Calculated properties

Task: estimate the LDA result for Hf3Zr3GaBi2 (P-62m).
Answer: N(E) within ~0.4 eV of E$_{F}$ 0.417 states/eV per atom

Q: What does HSE give for an Ag dopant on a Ru site (next to 7 Al and 1 Mo) in MoRu$_{6}$Al$_{5}$ (Immm) (1 in 12)?
A: The N(E) within ~0.4 eV of E$_{F}$ is 0.216 states/eV per atom.

Q: What does WC give for Au$_{3}$Ag$_{7}$Sn (P3m1)?
A: The N(E) within ~0.4 eV of E$_{F}$ is 0.288 states/eV per atom.

Task: estimate the r²SCAN result for Cr$_{2}$Ir$_{2}$C (C2/m).
Answer: N(E) within ~0.4 eV of E$_{F}$ 0.754 states/eV per atom

Task: estimate the r²SCAN result for a substitutional Ru impurity in alpha-Sn (1 in 32).
Answer: N(E) within ~0.4 eV of E$_{F}$ 0.157 states/eV per atom

Q: What does r2SCAN+D3(BJ) give for VSe$_{5}$ (Cmcm) (remark: doubtful: the k-mesh, or the interpolation on it, may be too coarse)?
A: The N(E) within ~0.4 eV of E$_{F}$ is 0.158 states/eV per atom.

Q: What does HISS give for Ta5CdS12 (P31m) (middle pair)?
A: The N(E) within ~0.4 eV of E$_{F}$ is 0.243 states/eV per atom.

Q: What does r2SCAN+rVV10 give for ordered Hf$_{0.25}$Zr$_{0.5}$Ti$_{0.25}$N (P3m1)?
A: The N(E) within ~0.4 eV of E$_{F}$ is 0.278 states/eV per atom.